With LDA, we obtain for polar orthorhombic (Pca21) HfO2 with Zr on 75% of the cation sites, with the dopants filling adjacent cation planes in turn, normal to the polar phase's b axis (stress-free, Zr24Hf8O64 cell) a mean strain-clamped static permittivity, electronic plus ionic of 23.6, a clamped static relative permittivity along a (long axis) of 20.7, a constant-strain static dielectric constant, b-axis component of 25.9 and a κ along the polar axis c (static, fixed strain) of 24.3.
With LDA, we obtain for polar orthorhombic Hf0.5Zr0.5O2 (space group 29) with cation-site Yb at 18.8% and compensating O vacancies on 4.69% of the O sublattice (fully relaxed, single Hf13Zr13Yb6O61 SQS) (remark: the polar phase is strongly distorted) a mean strain-clamped static permittivity, electronic plus ionic of 26.8, a clamped static relative permittivity along a (long axis) of 21.3, a constant-strain static dielectric constant, b-axis component of 25.1 and a κ along the polar axis c (static, fixed strain) of 34.0.
With HSE06, we obtain for polar o-HfO2 with 12.5% of the cations replaced by Te (fully relaxed, single Hf28Te4O64 SQS) a mean strain-clamped static permittivity, electronic plus ionic of 29.1, a clamped static relative permittivity along a (long axis) of 36.3, a constant-strain static dielectric constant, b-axis component of 26.4 and a κ along the polar axis c (static, fixed strain) of 24.5.
With PBEsol, we obtain for Y-doped tetragonal (P42/nmc) Hf0.5Zr0.5O2 with Y on 6.25% of cation sites and compensating vacancies on 1.56% of O sites (in-plane lattice fixed to the polar phase's (001) plane at -3% biaxial strain, most stable orientation of this phase, one Hf15Zr15Y2O63 special quasirandom structure) (remark: the same calculation in r2SCAN+rVV10 missed its lab check) a mean strain-clamped static permittivity, electronic plus ionic of 40.1, a static εr normal to the film (constant strain, C4 axis along the film normal) of 20.7, a minimum principal static dielectric constant (clamped, constant strain) of 20.7, an ε2^S (static, ε1^S ≤ ε2^S ≤ ε3^S, principal values) of 44.9 and a highest principal static k value at fixed strain of 54.8.
With LDA, we obtain for polar orthorhombic HfO2 (space group 29) with cation-site Gd at 12.5% and compensating O vacancies on 3.12% of the O sublattice ((111)-oriented film at -2% biaxial strain, single Hf28Gd4O62 special quasirandom structure) (remark: not checked against measurements) a mean strain-clamped static permittivity, electronic plus ionic of 21.2, a static dielectric constant normal to the film at fixed strain of 22.2, a mean optical dielectric constant of 5.04, a clamped static relative permittivity along a (long axis) of 19.0, a constant-strain static dielectric constant, b-axis component of 22.2 and a κ along the polar axis c (static, fixed strain) of 22.4.
With PBEsol, we obtain for oxygen-deficient, aluminum-doped ZrO2 in the tetragonal P42/nmc structure (compensating vacancies on 1.56% of O sites, dopants on 6.25% of cation sites and filling one by one the adjacent cation layers stacked along b of the polar cell) (Zr30Al2O63 supercell, zero stress) (remark: the same calculation in r2SCAN+rVV10 missed its lab check) a mean strain-clamped static permittivity, electronic plus ionic of 35.8, a minimum principal static dielectric constant (clamped, constant strain) of 29.4, an ε2^S (static, ε1^S ≤ ε2^S ≤ ε3^S, principal values) of 36.6 and a highest principal static k value at fixed strain of 41.5.
With HSE06, we obtain for tetragonal (P42/nmc) ZrO2 with Ba on 3.12% of the cation sites and Ta on 6.25% of the cation sites (stress-free, one quasi-random Zr29Ta2BaO64 cell) (remark: the same calculation in r2SCAN+rVV10 missed its lab check; the tetragonal cell is distorted, and is tetragonal only on average) a mean strain-clamped static permittivity, electronic plus ionic of 38.0, a minimum principal static dielectric constant (clamped, constant strain) of 18.9, an ε2^S (static, ε1^S ≤ ε2^S ≤ ε3^S, principal values) of 31.9 and a highest principal static k value at fixed strain of 63.1.
Calculations on monoclinic P21/c HfO2 with 6.25% cation-site Sc doping and 1.56% of O sites vacant for charge compensation (in-plane lattice fixed to the polar phase's (001) plane at +1% biaxial strain, most stable orientation of this phase, one Hf30Sc2O63 special quasirandom structure) with r²SCAN+rVV10 (remark: not checked against measurements) yield a mean strain-clamped static permittivity, electronic plus ionic of 17.6, an out-of-plane static dielectric constant (constant strain, long axis parallel to the film normal, twofold axis perpendicular to it) of 14.9, a mean optical dielectric constant of 4.57, a minimum principal static dielectric constant (clamped, constant strain) of 14.6, an ε2^S (static, ε1^S ≤ ε2^S ≤ ε3^S, principal values) of 19.0 and a highest principal static k value at fixed strain of 19.3.
Calculations on polar orthorhombic Hf0.5Zr0.5O2 (space group 29) with cation-site Y at 6.25% and compensating O vacancies on 1.56% of the O sublattice (fully relaxed, single Hf15Zr15Y2O63 SQS) with PBEsol yield a mean strain-clamped static permittivity, electronic plus ionic of 24.2, a clamped static relative permittivity along a (long axis) of 21.1, a constant-strain static dielectric constant, b-axis component of 25.9 and a κ along the polar axis c (static, fixed strain) of 25.5.
With HSE06, we obtain for ZrO2 in the monoclinic P21/c phase, Nb substituting on 6.25% of cation sites and N on 3.12% of anion sites (fully relaxed, single Zr30Nb2O62N2 SQS) a mean strain-clamped static permittivity, electronic plus ionic of 20.3, a minimum principal static dielectric constant (clamped, constant strain) of 16.4, an ε2^S (static, ε1^S ≤ ε2^S ≤ ε3^S, principal values) of 21.6 and a highest principal static k value at fixed strain of 22.7.
With r2SCAN, we obtain for monoclinic P21/c HfO2 with 6.25% cation-site La doping and 1.56% of O sites vacant for charge compensation (in-plane lattice fixed to the polar phase's (001) plane at +2% biaxial strain, most stable orientation of this phase, one Hf30La2O63 special quasirandom structure) (remark: not checked against measurements) a mean strain-clamped static permittivity, electronic plus ionic of 18.9, a low-frequency clamped dielectric constant normal to the film, long and twofold axes in-plane of 21.6, a mean optical dielectric constant of 4.51, a minimum principal static dielectric constant (clamped, constant strain) of 16.0, an ε2^S (static, ε1^S ≤ ε2^S ≤ ε3^S, principal values) of 19.0 and a highest principal static k value at fixed strain of 21.7.
With r2SCAN, we obtain for Co-doped tetragonal (P42/nmc) HfO2 with Co on 9.38% of cation sites and compensating vacancies on 4.69% of O sites (fully relaxed, single Hf29Co3O61 SQS) (remark: the same calculation in r2SCAN+rVV10 missed its lab check; the tetragonal cell is distorted, and is tetragonal only on average) a mean strain-clamped static permittivity, electronic plus ionic of 24.7, a minimum principal static dielectric constant (clamped, constant strain) of 21.4, an ε2^S (static, ε1^S ≤ ε2^S ≤ ε3^S, principal values) of 24.7 and a highest principal static k value at fixed strain of 27.9.
Calculations on Y-doped tetragonal (P42/nmc) ZrO2 with Y on 6.25% of cation sites and compensating vacancies on 1.56% of O sites (in-plane lattice fixed to the polar phase's (111) plane at 0% biaxial strain, most stable orientation of this phase, one Zr30Y2O63 special quasirandom structure) with r2SCAN (remark: the same calculation in r2SCAN+rVV10 missed its lab check) yield a mean strain-clamped static permittivity, electronic plus ionic of 44.7, a zero-frequency out-of-plane permittivity, strain-clamped, with the fourfold axis roughly 55° from the film normal of 43.2, a minimum principal static dielectric constant (clamped, constant strain) of 20.4, an ε2^S (static, ε1^S ≤ ε2^S ≤ ε3^S, principal values) of 56.3 and a highest principal static k value at fixed strain of 57.5.
Calculations on monoclinic (P21/c) HfO2 with Y on 6.25% of the cation sites, Sc on 6.25% of the cation sites and compensating vacancies on 3.12% of the O sites (stress-free, one quasi-random Hf28Y2Sc2O62 cell) with r2SCAN yield a mean strain-clamped static permittivity, electronic plus ionic of 17.3, a minimum principal static dielectric constant (clamped, constant strain) of 14.9, an ε2^S (static, ε1^S ≤ ε2^S ≤ ε3^S, principal values) of 17.7 and a highest principal static k value at fixed strain of 19.1.
With LDA, we obtain for P21/c Hf0.5Zr0.5O2 with 12.5% of the cations replaced by Sn (fully relaxed, single Hf14Zr14Sn4O64 SQS) a mean strain-clamped static permittivity, electronic plus ionic of 18.1, a minimum principal static dielectric constant (clamped, constant strain) of 15.0, an ε2^S (static, ε1^S ≤ ε2^S ≤ ε3^S, principal values) of 18.7 and a highest principal static k value at fixed strain of 20.6.
Calculations on Sn-substituted rutile TiO2 (6 Sn_Ti per 8-f.u. cell) (T = 0 K, constant strain, monodomain, one unstressed quasi-random cell of Cm symmetry, axes as in the ideal rutile cell with a ≤ b) with PBEsol (remark: the same calculation in r2SCAN+rVV10 missed its lab check; functionals disagree over twofold along one direction; functionals disagree on whether it's polar; undoped rutile TiO2 comes out much too soft) yield an orientationally averaged static dielectric constant of 27.2, a static dielectric tensor component εaa of 32.0, a total (electronic + ionic) dielectric constant along b of 32.0 and an εc(0) of 17.6.